Computed values

C₁₃H₁₃OP (Pc) by r2SCAN+rVV10 -> pressure derivative of the band gap -123 meV/GPa, theoretical change in band gap per unit volumetric strain 1.49 eV, theoretical hydrostatic deformation potential of the lowest direct gap (dE/d ln V) 1.02 eV, modulus of hydrostatic compression 12.2 GPa
FeEu₂H₆ (Fm3̄m) by DFT (r2SCAN) -> pressure derivative of the band gap -14.0 meV/GPa, theoretical change in band gap per unit volumetric strain 0.84 eV, theoretical hydrostatic deformation potential of the lowest direct gap (dE/d ln V) 0.79 eV, fractional change in magnetic moment per fractional change in volume 0.02, modulus of hydrostatic compression 59.9 GPa
Mg3Mn3O4(BO3)2 (P1) by r2SCAN+U -> pressure derivative of the band gap -4.4 meV/GPa, theoretical change in band gap per unit volumetric strain 0.70 eV, theoretical hydrostatic deformation potential of the lowest direct gap (dE/d ln V) 0.65 eV, fractional change in magnetic moment per fractional change in volume 0.20, modulus of hydrostatic compression 158 GPa
La₂OSeF₂ (P6₃/m) by DFT (r2SCAN) -> pressure derivative of the band gap -1.1 meV/GPa, theoretical change in band gap per unit volumetric strain 0.09 eV, theoretical hydrostatic deformation potential of the lowest direct gap (dE/d ln V) 0.09 eV, modulus of hydrostatic compression 80.2 GPa
HgCd2Te3 (Cc) by r2SCAN+rVV10 -> pressure derivative of the band gap 67.8 meV/GPa, theoretical change in band gap per unit volumetric strain -2.91 eV, theoretical hydrostatic deformation potential of the lowest direct gap (dE/d ln V) -2.91 eV, modulus of hydrostatic compression 42.9 GPa
NaHSO4·H2O (Cc) by DFT (r2SCAN) -> pressure derivative of the band gap 140 meV/GPa, theoretical change in band gap per unit volumetric strain -3.88 eV, theoretical hydrostatic deformation potential of the lowest direct gap (dE/d ln V) -3.88 eV, modulus of hydrostatic compression 27.7 GPa
AlZn₂CuSe₄ (I4̄2m) by DFT (r2SCAN) -> pressure derivative of the band gap 78.1 meV/GPa, theoretical change in band gap per unit volumetric strain -5.34 eV, theoretical hydrostatic deformation potential of the lowest direct gap (dE/d ln V) -5.34 eV, modulus of hydrostatic compression 68.4 GPa
dipotassium tetrabromopalladate (P4/mmm) by r2SCAN+rVV10 -> pressure derivative of the band gap -96.4 meV/GPa, theoretical change in band gap per unit volumetric strain 1.44 eV, theoretical hydrostatic deformation potential of the lowest direct gap (dE/d ln V) 1.34 eV, modulus of hydrostatic compression 14.9 GPa
Li4CaAs2 (R-3m) by DFT (r2SCAN) -> pressure derivative of the band gap -16.8 meV/GPa, theoretical change in band gap per unit volumetric strain 0.70 eV, theoretical hydrostatic deformation potential of the lowest direct gap (dE/d ln V) -2.55 eV, modulus of hydrostatic compression 41.7 GPa
Ag₂SrBaP₂ (P3̄m1) by r2SCAN+rVV10 -> pressure derivative of the band gap -9.6 meV/GPa, theoretical change in band gap per unit volumetric strain 0.57 eV, theoretical hydrostatic deformation potential of the lowest direct gap (dE/d ln V) -3.72 eV, modulus of hydrostatic compression 59.5 GPa
arsenic(III) acetate (R3c) by r2SCAN+rVV10 -> pressure derivative of the band gap 2.4 meV/GPa, theoretical change in band gap per unit volumetric strain -0.03 eV, theoretical hydrostatic deformation potential of the lowest direct gap (dE/d ln V) 0.47 eV, modulus of hydrostatic compression 12.0 GPa
double perovskite RuTbSr₂O₆ by DFT (r2SCAN) (remark: 4f levels left out; 4f moments left out) -> pressure derivative of the band gap -4.6 meV/GPa, theoretical change in band gap per unit volumetric strain 0.69 eV, theoretical hydrostatic deformation potential of the lowest direct gap (dE/d ln V) 0.61 eV, fractional change in magnetic moment per fractional change in volume 0.11, modulus of hydrostatic compression 151 GPa
TiNaF₄ (Pbcn) by r2SCAN+U -> pressure derivative of the band gap -6.2 meV/GPa, theoretical change in band gap per unit volumetric strain 0.33 eV, theoretical hydrostatic deformation potential of the lowest direct gap (dE/d ln V) 0.20 eV, fractional change in magnetic moment per fractional change in volume 0.04, modulus of hydrostatic compression 52.8 GPa
C₂₄H₂₀AlCl₄P (I4̄) by r2SCAN+rVV10 -> pressure derivative of the band gap -129 meV/GPa, theoretical change in band gap per unit volumetric strain 1.48 eV, theoretical hydrostatic deformation potential of the lowest direct gap (dE/d ln V) 0.43 eV, modulus of hydrostatic compression 11.4 GPa
CeAgRbF₆ (P312) by DFT (r2SCAN) -> pressure derivative of the band gap -57.7 meV/GPa, theoretical change in band gap per unit volumetric strain 1.03 eV, theoretical hydrostatic deformation potential of the lowest direct gap (dE/d ln V) 1.00 eV, modulus of hydrostatic compression 17.8 GPa
SnMnSr₂O₆ (Fm3̄m) by r2SCAN+U -> pressure derivative of the band gap 45.6 meV/GPa, theoretical change in band gap per unit volumetric strain -8.01 eV, theoretical hydrostatic deformation potential of the lowest direct gap (dE/d ln V) -8.22 eV, fractional change in magnetic moment per fractional change in volume 0.46, modulus of hydrostatic compression 176 GPa